K2MgZnAu2Se4 (C222) by r2SCAN+D3(BJ) (remark: doubtful: the cell and its end members may not have kept one structure) => E_mix (ref. KMgAuSe2 and KZnAuSe2, both P2/c) 2.365 meV/atom